Relaxed structures from a DFT study of Al on Ge's site next to N on Ge's site in Ge (Fd-3m)

They can include metastable forms and reference structures, such as a clean host or a free molecule. Learned potentials proposed many of the starting structures, and made any amorphous part.

A periodic cell (AlGe254N), relaxed in HSE06:
256
Lattice="-11.372 11.372 11.372 11.372 -11.372 11.372 11.372 11.372 -11.372" pbc="T T T"
Ge 8.541 8.543 -8.537
Ge 9.957 10.012 -7.165
Ge 7.169 12.801 -7.165
Ge 7.115 7.119 -7.114
Ge 12.797 7.108 -7.106
Ge 14.221 5.685 -5.68
Ge 5.691 8.535 -5.691
Ge 11.377 8.566 -5.72
Ge 8.541 11.384 -5.697
Ge 5.722 14.22 -5.72
Ge 7.113 4.27 -4.269
Ge 12.793 4.265 -4.265
Ge 4.271 7.115 -4.266
Ge 9.952 7.131 -4.287
Ge 7.115 9.958 -4.275
Ge 4.288 12.796 -4.287
Ge 5.697 5.689 -2.853
Ge 11.371 5.699 -2.855
Ge 2.855 14.214 -2.855
Ge 8.528 2.845 -2.842
Ge 14.214 2.841 -2.843
Ge 2.779 2.89 -2.759
Ge 8.53 8.535 -2.848
Ge 14.22 8.521 -2.838
Ge 5.691 11.374 -2.848
Ge 5.677 17.064 -2.838
Ge 7.102 1.431 -1.412
Ge 4.269 4.304 -1.414
Ge 9.949 4.272 -1.426
Ge 15.637 4.261 -1.418
Ge 1.461 7.113 -1.414
Ge 7.106 7.111 -1.425
Ge 12.794 7.106 -1.419
Ge 4.267 9.95 -1.425
Ge 9.951 9.952 -1.423
Ge 1.428 12.793 -1.426
Ge 7.109 12.794 -1.423
Ge 4.262 15.637 -1.419
Ge 1.418 18.48 -1.418
Ge 8.528 0.002 0.001
Ge 14.214 0 -0.002
Ge 2.779 0.084 0.047
Ge 19.965 0.065 -0.033
Ge 5.668 2.844 0.001
Ge 11.37 2.844 0.001
Ge 17.062 2.845 0.002
Ge 2.735 5.579 0.003
Ge 8.524 5.685 0
Ge 14.214 5.685 0.004
Ge 0.001 8.512 0.001
Ge 5.648 8.492 0.002
Ge 11.37 8.529 0.001
Ge 2.841 11.368 0
Ge 8.517 11.36 0.001
Ge 0 14.214 0.001
Ge 5.685 14.214 0.001
Ge 2.842 17.058 0.003
Ge 0.001 19.906 0.002
Al 1.133 3.977 1.134
Ge 1.428 -1.425 1.429
Ge 7.113 -1.426 1.427
Ge 12.793 -1.421 1.422
Ge 18.53 -1.37 1.419
Ge 9.949 1.417 1.429
Ge 15.637 1.425 1.418
Ge 7.098 4.262 1.419
Ge 12.79 4.271 1.427
Ge 4.195 7.039 1.394
Ge 9.947 7.107 1.421
Ge 1.418 9.941 1.419
Ge 7.085 9.928 1.416
Ge -1.427 12.793 1.429
Ge 4.263 12.79 1.421
Ge 9.945 12.789 1.419
Ge 1.427 15.634 1.427
Ge -1.419 18.48 1.418
Ge 4.269 1.429 1.461
Ge -1.415 7.113 1.461
Ge 2.735 2.846 2.736
Ge 0.002 5.579 2.736
Ge 14.221 -2.837 2.842
Ge 5.697 -0.01 2.846
Ge 17.071 0.013 2.835
Ge 0.047 0.084 2.779
Ge 8.524 2.843 2.842
Ge 14.214 2.847 2.842
Ge -2.76 2.891 2.78
Ge 5.657 5.674 2.831
Ge 2.83 8.5 2.831
Ge 8.518 8.521 2.841
Ge -0.001 11.368 2.842
Ge 5.678 11.362 2.841
Ge 0.003 17.058 2.842
Ge 2.851 -2.846 2.851
Ge 11.371 -0.012 2.855
Ge 11.369 5.698 2.855
Ge -2.855 14.214 2.855
Ge 2.855 14.213 2.855
Ge 4.196 4.237 4.196
Ge 1.393 7.039 4.196
Ge 7.115 -4.27 4.276
Ge 12.797 -4.263 4.265
Ge 4.271 -1.423 4.272
Ge 9.952 -1.444 4.288
Ge 15.647 -1.414 4.258
Ge 1.461 1.429 4.27
Ge 7.106 1.418 4.268
Ge 12.794 1.424 4.263
Ge -1.415 4.304 4.27
Ge 9.947 4.264 4.264
Ge 15.637 4.269 4.266
Ge -4.266 7.115 4.272
Ge 7.089 7.095 4.252
Ge 12.791 7.128 4.285
Ge 4.252 9.932 4.252
Ge 9.945 9.947 4.261
Ge -1.425 9.95 4.268
Ge -4.287 12.796 4.288
Ge 1.421 12.79 4.264
Ge 7.104 12.789 4.261
Ge -1.42 15.637 4.263
Ge 4.284 15.635 4.285
Ge 5.648 2.845 5.649
Ge 0.002 8.492 5.649
Ge 8.541 -5.694 5.7
Ge 14.223 -5.678 5.683
Ge 11.377 -2.877 5.722
Ge 5.691 -2.848 5.691
Ge 2.845 -0.01 5.698
Ge 8.53 -0.005 5.692
Ge 14.22 0.006 5.677
Ge 0.001 2.844 5.668
Ge 11.37 2.844 5.686
Ge -2.854 5.689 5.698
Ge 2.83 5.674 5.657
Ge 8.518 5.684 5.678
Ge 14.213 5.692 5.692
Ge -5.691 8.535 5.692
Ge 5.677 8.521 5.678
Ge 11.366 8.561 5.718
Ge -2.848 11.374 5.692
Ge 2.841 11.362 5.678
Ge 8.52 11.364 5.678
Ge -5.72 14.22 5.723
Ge 0 14.214 5.686
Ge 5.717 14.21 5.718
Ge -2.838 17.064 5.677
Ge 12.8 -7.1 7.104
Ge 4.275 -4.27 7.115
Ge 1.426 -1.426 7.113
Ge 7.115 -1.432 7.115
Ge 12.798 -1.415 7.103
Ge -1.413 1.431 7.102
Ge 4.267 1.418 7.107
Ge 9.951 1.42 7.109
Ge -4.269 4.27 7.114
Ge 1.418 4.262 7.098
Ge 7.085 4.259 7.085
Ge 12.793 4.265 7.108
Ge -7.114 7.119 7.115
Ge -1.425 7.111 7.107
Ge 4.252 7.095 7.089
Ge 9.945 7.104 7.104
Ge 1.416 9.928 7.085
Ge 7.099 9.943 7.1
Ge -4.276 9.958 7.115
Ge -1.423 12.794 7.109
Ge 4.26 12.789 7.104
Ge 9.943 12.786 7.096
Ge 7.158 -7.11 7.158
Ge 9.957 -4.322 7.169
Ge -7.166 12.801 7.169
Ge 5.699 -5.694 8.541
Ge 8.541 -2.854 8.541
Ge 14.217 -2.831 8.519
Ge 0.001 0.002 8.528
Ge 5.691 -0.005 8.531
Ge 11.373 -0.001 8.53
Ge -2.842 2.845 8.528
Ge 2.841 2.843 8.525
Ge 8.517 2.844 8.517
Ge -0.001 5.685 8.525
Ge 5.678 5.684 8.519
Ge 11.369 5.686 8.529
Ge -8.538 8.543 8.541
Ge -2.848 8.535 8.531
Ge 2.841 8.521 8.519
Ge 8.52 8.521 8.521
Ge -5.697 11.384 8.541
Ge 0.001 11.36 8.517
Ge 5.678 11.364 8.521
Ge 8.593 -8.562 8.594
Ge 11.419 -5.749 8.613
Ge 1.428 1.417 9.95
Ge -1.427 4.272 9.95
Ge 4.263 4.264 9.947
Ge 9.945 4.262 9.945
Ge 1.421 7.107 9.947
Ge 7.104 7.104 9.946
Ge 4.26 9.947 9.946
Ge 9.943 9.94 9.943
Ge 1.418 12.789 9.945
Ge 7.096 12.786 9.943
Ge 7.169 -4.322 9.958
Ge 4.288 -1.444 9.953
Ge 9.959 -1.427 9.96
Ge 7.109 1.42 9.951
Ge -4.287 7.131 9.953
Ge -7.166 10.012 9.958
Ge -1.423 9.952 9.951
Ge 12.587 -9.762 10.139
Ge 10.138 -7.313 10.139
N 11.336 -8.565 11.337
Ge 8.612 -5.749 11.42
Ge 5.722 -2.876 11.377
Ge 2.855 -0.012 11.371
Ge 8.53 -0.001 11.374
Ge 0 2.844 11.37
Ge 5.685 2.844 11.371
Ge -2.855 5.699 11.371
Ge 2.855 5.698 11.37
Ge 8.529 5.686 11.37
Ge 0 8.529 11.371
Ge -5.72 8.566 11.377
Ge 5.717 8.561 11.367
Ge 10.138 -9.762 12.588
Ge 7.103 -7.1 12.801
Ge 4.265 -4.263 12.797
Ge 1.421 -1.421 12.794
Ge 7.103 -1.415 12.799
Ge 4.262 1.424 12.794
Ge -4.265 4.265 12.794
Ge 1.427 4.27 12.791
Ge 7.107 4.265 12.794
Ge -7.107 7.108 12.797
Ge -1.42 7.106 12.794
Ge 4.284 7.128 12.792
Ge 5.683 -5.678 14.223
Ge 2.841 -2.837 14.221
Ge 8.518 -2.831 14.218
Ge -0.002 0 14.214
Ge 5.677 0.006 14.221
Ge -2.843 2.841 14.214
Ge 2.842 2.847 14.215
Ge -5.68 5.685 14.221
Ge 0.003 5.685 14.215
Ge 5.692 5.692 14.214
Ge -2.838 8.521 14.221
Ge 4.258 -1.414 15.648
Ge 1.418 1.425 15.637
Ge -1.418 4.261 15.637
Ge 4.265 4.269 15.637
Ge 2.834 0.013 17.072
Ge 0.001 2.845 17.063
Ge 1.419 -1.37 18.531
Ge -0.034 0.065 19.966

A periodic cell (AlGe254N, charge -2), relaxed in HSE06:
256
Lattice="-11.372 11.372 11.372 11.372 -11.372 11.372 11.372 11.372 -11.372" pbc="T T T"
Ge 12.783 9.952 -9.954
Ge 11.355 11.374 -8.531
Ge 9.949 9.939 -7.102
Ge 5.692 8.499 -5.664
Ge 11.376 8.53 -5.687
Ge 8.512 11.367 -5.701
Ge 9.945 7.111 -4.268
Ge 7.112 9.939 -4.264
Ge 9.94 12.787 -4.274
Ge 7.095 15.618 -4.296
Ge 18.468 4.257 -4.246
Ge 4.266 7.086 -4.249
Ge 11.362 5.693 -2.851
Ge 5.683 11.374 -2.859
Ge 5.692 17.048 -2.861
Ge 2.834 2.837 -2.834
Ge 14.159 2.854 -2.85
Ge 5.68 5.671 -2.829
Ge 17.044 5.694 -2.848
Ge 8.526 8.53 -2.837
Ge 19.803 2.821 -2.745
Ge 15.582 4.295 -1.456
Ge 7.113 1.417 -1.413
Ge 12.852 1.4 -1.362
Ge 4.261 4.253 -1.408
Ge 9.927 4.28 -1.428
Ge 7.097 7.111 -1.419
Ge 12.773 7.142 -1.441
Ge 4.259 9.952 -1.431
Ge 9.944 9.961 -1.421
Ge 7.102 12.8 -1.432
Ge 4.265 15.635 -1.433
Ge 18.324 1.403 -1.288
Ge 11.364 2.854 -0.055
Ge 8.547 0.003 0.005
Ge 19.841 -0.033 0.048
Ge 5.687 2.836 0.01
Ge 2.835 5.685 0.002
Ge 8.515 5.696 0
Ge 14.182 5.722 -0.032
Ge 5.676 8.534 -0.002
Ge 11.361 8.547 0
Ge 2.837 11.366 -0.004
Ge 8.52 11.382 -0.003
Ge 0.008 14.209 -0.008
Ge 5.692 14.224 -0.003
Ge 2.844 17.056 -0.007
Ge 16.716 2.808 0.133
Al 14.49 0.441 0.276
N 15.205 2.033 0.991
Ge 12.963 -1.269 1.422
Ge 4.26 1.419 1.427
Ge 9.979 1.429 1.415
Ge 21.287 1.414 1.423
Ge 18.371 4.184 1.446
Ge 1.409 4.263 1.423
Ge 7.108 4.263 1.428
Ge 12.758 4.295 1.369
Ge 4.258 7.109 1.424
Ge 9.941 7.118 1.418
Ge 15.626 7.108 1.412
Ge 1.408 9.938 1.42
Ge 7.102 9.955 1.42
Ge -1.418 12.793 1.419
Ge 4.269 12.79 1.418
Ge 1.434 15.624 1.419
Ge -1.408 18.458 1.425
Ge 18.459 -1.447 1.52
Ge 14.346 2.808 2.502
Ge 16.865 0.063 2.651
Ge 8.54 -2.841 2.844
Ge 5.689 -0.002 2.84
Ge 11.389 -0.026 2.83
Ge 8.542 2.837 2.835
Ge 2.838 2.852 2.85
Ge -0.019 5.676 2.85
Ge 5.684 5.688 2.846
Ge 11.365 5.695 2.83
Ge -2.838 8.535 2.848
Ge 2.836 8.527 2.849
Ge 8.523 8.535 2.845
Ge 0.003 11.374 2.845
Ge 5.682 11.37 2.847
Ge 2.851 14.208 2.846
Ge 0.013 17.043 2.838
Ge 14.223 -2.82 2.872
Ge 19.844 2.795 2.867
Ge -2.822 19.87 2.85
Ge 12.926 1.403 4.111
Ge 15.734 -1.446 4.245
Ge 18.405 1.289 4.191
Ge 15.66 4.184 4.158
Ge 7.112 -4.265 4.265
Ge 12.805 -4.264 4.263
Ge 4.262 -1.417 4.26
Ge 9.954 -1.413 4.265
Ge 1.41 1.428 4.261
Ge 7.112 1.423 4.261
Ge -1.454 4.246 4.253
Ge 4.258 4.282 4.281
Ge 9.968 4.257 4.255
Ge -4.26 7.122 4.27
Ge 1.41 7.106 4.272
Ge 7.107 7.107 4.27
Ge 12.796 7.099 4.255
Ge -1.412 9.953 4.275
Ge 4.259 9.95 4.274
Ge 9.952 9.953 4.266
Ge -4.263 12.795 4.267
Ge 1.428 12.789 4.271
Ge 7.102 12.795 4.271
Ge -1.42 15.63 4.26
Ge 4.27 15.635 4.266
Ge -4.255 18.464 4.275
Ge 1.423 18.483 4.255
Ge 14.262 -0.033 5.627
Ge 11.468 2.821 5.59
Ge 17.081 2.795 5.63
Ge 14.23 5.622 5.615
Ge 8.523 -5.694 5.699
Ge 14.205 -5.692 5.696
Ge 5.687 -2.837 5.681
Ge 11.374 -2.847 5.681
Ge 2.839 0.01 5.679
Ge 8.534 -0.001 5.685
Ge 5.689 2.846 5.682
Ge -0.012 2.85 5.687
Ge -2.843 5.688 5.687
Ge 2.846 5.718 5.717
Ge 8.54 5.678 5.681
Ge -5.682 8.535 5.692
Ge 0.015 8.54 5.709
Ge 5.686 8.531 5.698
Ge 11.376 8.522 5.683
Ge -2.838 11.378 5.693
Ge 2.846 11.375 5.705
Ge 8.526 11.371 5.692
Ge -0.004 14.214 5.681
Ge 5.677 14.209 5.7
Ge -2.842 17.045 5.688
Ge 2.842 17.068 5.673
Ge 12.782 -7.113 7.119
Ge 4.26 -4.254 7.099
Ge 9.949 -4.263 7.107
Ge 1.42 -1.411 7.102
Ge 7.108 -1.419 7.11
Ge 12.81 -1.412 7.075
Ge 4.262 1.428 7.105
Ge 10.003 1.425 7.051
Ge 15.636 1.414 7.074
Ge 1.415 4.277 7.111
Ge 7.109 4.268 7.105
Ge 12.806 4.252 7.081
Ge -1.419 7.111 7.111
Ge 9.949 7.109 7.108
Ge 15.635 7.073 7.066
Ge -4.255 9.953 7.119
Ge 1.434 9.961 7.148
Ge 7.106 9.959 7.113
Ge 12.782 9.951 7.112
Ge -7.112 12.793 7.112
Ge -1.411 12.791 7.119
Ge 4.256 12.801 7.137
Ge -4.27 15.63 7.111
Ge 1.414 15.652 7.086
Ge 4.255 7.159 7.162
Ge 9.893 12.798 7.162
Ge 11.351 -5.696 8.539
Ge 2.842 -2.825 8.519
Ge 8.525 -2.85 8.534
Ge 14.209 -2.845 8.518
Ge -0.005 0.008 8.526
Ge 5.686 0.006 8.527
Ge 11.385 -0.006 8.508
Ge 8.562 2.84 8.493
Ge 14.226 2.833 8.51
Ge -2.843 2.85 8.518
Ge 2.841 2.851 8.529
Ge 0.015 5.713 8.545
Ge 5.691 5.694 8.533
Ge 11.381 5.676 8.51
Ge -2.821 8.54 8.546
Ge 8.523 8.525 8.532
Ge 14.215 8.507 8.505
Ge 5.672 11.346 8.547
Ge -5.685 11.374 8.533
Ge 11.35 11.366 8.543
Ge -2.849 14.214 8.526
Ge 2.889 8.626 8.636
Ge 0.029 11.409 8.559
Ge 12.784 -4.267 9.947
Ge 9.954 -1.421 9.94
Ge 1.419 1.426 9.95
Ge 7.125 1.428 9.932
Ge 12.799 1.418 9.938
Ge -1.419 4.277 9.945
Ge 9.96 4.259 9.94
Ge -4.258 7.106 9.94
Ge 12.789 7.105 9.942
Ge -7.11 9.938 9.939
Ge 12.78 -9.954 9.957
Ge 9.922 -7.12 9.965
Ge 7.097 -4.273 9.954
Ge 4.266 -1.415 9.951
Ge 4.262 4.274 9.952
Ge 1.439 7.145 9.969
Ge 7.105 7.108 9.964
Ge -1.382 9.961 9.965
Ge 9.917 9.96 9.968
Ge 4.264 10.103 10.122
Ge 11.352 -8.539 11.384
Ge 8.456 -5.75 11.388
Ge 11.347 -2.865 11.373
Ge 5.684 -2.84 11.374
Ge 2.843 0.006 11.373
Ge 8.533 0.001 11.365
Ge 5.692 2.847 11.361
Ge -0.001 2.851 11.371
Ge -2.813 5.717 11.376
Ge 2.852 5.704 11.383
Ge 8.538 5.68 11.364
Ge -5.681 8.527 11.366
Ge 11.36 8.527 11.367
Ge 0.106 8.626 11.419
Ge 5.714 8.552 11.381
Ge -8.534 11.366 11.368
Ge 9.908 -4.299 12.793
Ge 1.421 -1.414 12.796
Ge 7.11 -1.418 12.793
Ge -1.426 1.428 12.793
Ge 4.264 1.428 12.795
Ge -4.249 4.282 12.789
Ge 1.422 4.274 12.792
Ge 7.106 4.269 12.791
Ge -7.107 7.109 12.789
Ge 4.269 7.138 12.799
Ge -1.368 7.159 12.786
Ge -4.256 9.95 12.79
Ge 5.691 -5.663 14.221
Ge 2.844 -2.84 14.214
Ge -0.004 0.006 14.216
Ge 5.686 0.004 14.216
Ge -2.848 2.846 14.219
Ge 2.831 2.847 14.223
Ge 8.526 2.844 14.209
Ge -5.684 5.688 14.214
Ge 0.002 5.694 14.221
Ge 5.681 5.695 14.211
Ge -8.533 8.534 14.206
Ge 4.263 -1.418 15.64
Ge -1.425 4.268 15.64
Ge 4.261 4.269 15.636
Ge 1.401 1.428 15.655
Ge 2.835 0.001 17.063
Ge -0.037 2.84 17.093
Ge 5.678 2.844 17.056

A periodic cell (AlGe254N), relaxed in r2SCAN:
256
Lattice="-11.3521 11.3521 11.3521 11.3521 -11.3521 11.3521 11.3521 11.3521 -11.3521" pbc="T T T"
Ge 8.525 8.526 -8.522
Ge 9.938 9.992 -7.15
Ge 7.153 12.777 -7.15
Ge 7.101 7.105 -7.1
Ge 12.774 7.095 -7.094
Ge 14.195 5.675 -5.67
Ge 5.68 8.519 -5.68
Ge 11.357 8.549 -5.708
Ge 8.525 11.363 -5.686
Ge 5.71 14.195 -5.708
Ge 7.1 4.262 -4.261
Ge 12.77 4.257 -4.257
Ge 4.263 7.102 -4.258
Ge 9.934 7.118 -4.279
Ge 7.101 9.94 -4.267
Ge 4.279 12.772 -4.279
Ge 8.512 2.839 -2.836
Ge 14.189 2.836 -2.838
Ge 2.777 2.883 -2.758
Ge 5.687 5.678 -2.848
Ge 11.351 5.688 -2.849
Ge 8.515 8.519 -2.842
Ge 14.194 8.506 -2.832
Ge 5.681 11.354 -2.842
Ge 2.849 14.189 -2.849
Ge 5.667 17.033 -2.832
Ge 7.089 1.428 -1.41
Ge 4.261 4.296 -1.413
Ge 9.931 4.264 -1.423
Ge 15.609 4.253 -1.416
Ge 1.458 7.1 -1.413
Ge 7.093 7.098 -1.422
Ge 12.771 7.093 -1.417
Ge 4.259 9.932 -1.422
Ge 9.933 9.935 -1.42
Ge 1.425 12.77 -1.423
Ge 7.096 12.772 -1.42
Ge 4.254 15.609 -1.417
Ge 1.415 18.448 -1.416
Ge 8.512 0.001 0.001
Ge 14.189 0 -0.002
Ge 2.777 0.079 0.046
Ge 19.928 0.063 -0.032
Ge 5.657 2.839 0.001
Ge 11.35 2.839 0.001
Ge 17.032 2.84 0.002
Ge 2.73 5.569 0.004
Ge 8.509 5.675 0
Ge 14.189 5.675 0.003
Ge 0 8.496 0.001
Ge 5.639 8.478 0.002
Ge 11.35 8.514 0.001
Ge 2.836 11.347 0
Ge 8.501 11.34 0.001
Ge 0 14.188 0.001
Ge 5.675 14.188 0.001
Ge 2.836 17.028 0.003
Ge 0.001 19.871 0.002
Al 1.136 3.975 1.137
Ge 1.425 -1.423 1.426
Ge 7.1 -1.423 1.424
Ge 12.77 -1.419 1.419
Ge 18.496 -1.37 1.418
Ge 9.931 1.414 1.426
Ge 15.609 1.422 1.416
Ge 7.085 4.254 1.416
Ge 12.768 4.263 1.425
Ge 4.188 7.027 1.391
Ge 9.929 7.094 1.419
Ge 1.415 9.923 1.416
Ge 7.072 9.911 1.414
Ge -1.424 12.77 1.426
Ge 4.256 12.767 1.419
Ge 9.927 12.766 1.416
Ge 1.424 15.607 1.425
Ge -1.417 18.448 1.416
Ge 4.261 1.425 1.459
Ge -1.414 7.1 1.459
Ge 2.73 2.841 2.731
Ge 0.003 5.569 2.731
Ge 2.845 -2.841 2.846
Ge 14.195 -2.832 2.837
Ge 5.687 -0.01 2.841
Ge 17.04 0.011 2.83
Ge 0.045 0.079 2.778
Ge 8.509 2.838 2.837
Ge 14.189 2.841 2.837
Ge -2.759 2.883 2.778
Ge 5.646 5.664 2.826
Ge 11.349 5.688 2.85
Ge 2.825 8.485 2.826
Ge 8.503 8.506 2.837
Ge -0.001 11.347 2.837
Ge 5.667 11.342 2.837
Ge 11.349 11.352 2.837
Ge 2.849 14.188 2.85
Ge 8.513 14.188 2.837
Ge 0.003 17.028 2.837
Ge 11.351 -0.012 2.85
Ge -2.85 14.189 2.85
Ge 4.188 4.229 4.189
Ge 1.39 7.027 4.189
Ge 7.076 7.083 4.245
Ge 4.244 9.914 4.245
Ge 7.101 -4.263 4.267
Ge 12.774 -4.256 4.258
Ge 4.263 -1.42 4.264
Ge 9.934 -1.441 4.28
Ge 15.619 -1.413 4.252
Ge 1.458 1.425 4.262
Ge 7.093 1.416 4.26
Ge 12.771 1.421 4.255
Ge -1.414 4.296 4.262
Ge 9.929 4.257 4.256
Ge 15.609 4.26 4.258
Ge -4.259 7.102 4.264
Ge 12.769 7.115 4.277
Ge -1.423 9.932 4.26
Ge 9.927 9.929 4.254
Ge -4.279 12.772 4.28
Ge 1.418 12.768 4.256
Ge 7.091 12.766 4.254
Ge -1.418 15.609 4.255
Ge 4.276 15.608 4.277
Ge 5.639 2.84 5.64
Ge 2.825 5.664 5.647
Ge 0.001 8.478 5.64
Ge 8.525 -5.684 5.688
Ge 14.197 -5.668 5.673
Ge 11.357 -2.87 5.711
Ge 5.68 -2.843 5.681
Ge 2.84 -0.01 5.688
Ge 8.515 -0.004 5.682
Ge 14.194 0.005 5.668
Ge 0 2.839 5.658
Ge 11.35 2.838 5.676
Ge -2.849 5.678 5.688
Ge 8.503 5.674 5.668
Ge 14.188 5.682 5.682
Ge -5.681 8.519 5.681
Ge 5.667 8.506 5.668
Ge 11.346 8.545 5.707
Ge 2.836 11.342 5.668
Ge 8.505 11.344 5.668
Ge -2.843 11.353 5.682
Ge -5.709 14.195 5.711
Ge 0 14.188 5.676
Ge 5.706 14.185 5.707
Ge -2.833 17.033 5.668
Ge 7.143 -7.096 7.144
Ge 12.777 -7.088 7.091
Ge 4.267 -4.263 7.102
Ge 1.423 -1.423 7.101
Ge 7.101 -1.429 7.102
Ge 12.776 -1.413 7.091
Ge -1.411 1.428 7.09
Ge 4.259 1.416 7.094
Ge 9.933 1.418 7.097
Ge -4.262 4.262 7.101
Ge 1.415 4.254 7.085
Ge 7.072 4.252 7.073
Ge 12.771 4.257 7.095
Ge -7.101 7.105 7.102
Ge -1.423 7.098 7.094
Ge 4.244 7.083 7.077
Ge 9.927 7.091 7.092
Ge -4.268 9.94 7.102
Ge 1.413 9.911 7.073
Ge 7.087 9.925 7.087
Ge -1.421 12.772 7.097
Ge 4.253 12.766 7.092
Ge 9.925 12.764 7.084
Ge 9.938 -4.312 7.154
Ge -7.151 12.777 7.154
Ge 5.688 -5.684 8.526
Ge 8.525 -2.848 8.526
Ge 14.192 -2.826 8.504
Ge 0 0.001 8.513
Ge 5.681 -0.004 8.516
Ge 11.353 -0.001 8.516
Ge -2.837 2.839 8.513
Ge 2.836 2.838 8.51
Ge 8.501 2.839 8.502
Ge -0.001 5.675 8.51
Ge 5.667 5.674 8.504
Ge 11.349 5.675 8.514
Ge -8.523 8.526 8.526
Ge -2.843 8.519 8.516
Ge 2.836 8.506 8.504
Ge 8.505 8.506 8.506
Ge 0 11.34 8.502
Ge 5.667 11.344 8.506
Ge -5.687 11.363 8.526
Ge 8.576 -8.546 8.577
Ge 11.397 -5.736 8.594
Ge 7.153 -4.312 9.939
Ge 4.279 -1.441 9.935
Ge 9.941 -1.424 9.942
Ge 1.425 1.414 9.932
Ge 7.096 1.418 9.934
Ge -1.424 4.264 9.932
Ge 4.256 4.257 9.93
Ge 9.927 4.254 9.928
Ge -4.28 7.118 9.935
Ge 1.418 7.094 9.93
Ge 7.091 7.091 9.928
Ge -1.421 9.935 9.934
Ge 4.253 9.929 9.928
Ge 9.925 9.922 9.926
Ge -7.151 9.992 9.939
Ge 1.415 12.766 9.928
Ge 7.083 12.764 9.926
Ge 12.573 -9.751 10.115
Ge 10.114 -7.292 10.115
N 11.324 -8.542 11.324
Ge 2.849 5.688 11.35
Ge 5.706 8.545 11.347
Ge 8.593 -5.736 11.398
Ge 5.71 -2.87 11.358
Ge 2.849 -0.012 11.352
Ge 8.515 -0.001 11.353
Ge 0 2.839 11.351
Ge 5.675 2.838 11.351
Ge -2.85 5.688 11.352
Ge 8.513 5.675 11.35
Ge -5.709 8.549 11.358
Ge 0 8.514 11.351
Ge 10.114 -9.751 12.574
Ge 7.091 -7.088 12.778
Ge 4.257 -4.256 12.775
Ge 1.418 -1.419 12.771
Ge 7.09 -1.413 12.776
Ge 4.254 1.421 12.772
Ge -4.258 4.257 12.771
Ge 1.424 4.263 12.769
Ge 7.094 4.257 12.771
Ge -7.095 7.095 12.775
Ge -1.418 7.093 12.772
Ge 4.276 7.115 12.77
Ge 5.672 -5.668 14.198
Ge 2.836 -2.832 14.196
Ge 8.503 -2.826 14.193
Ge 5.667 0.005 14.195
Ge 2.836 2.841 14.19
Ge -5.671 5.675 14.196
Ge 0.003 5.675 14.19
Ge 5.681 5.682 14.189
Ge -2.833 8.506 14.195
Ge 4.251 -1.413 15.62
Ge 1.415 1.422 15.61
Ge -1.417 4.253 15.61
Ge 4.257 4.26 15.61
Ge 2.829 0.011 17.041
Ge 0.001 2.84 17.033
Ge 1.417 -1.37 18.497
Ge -0.033 0.063 19.929
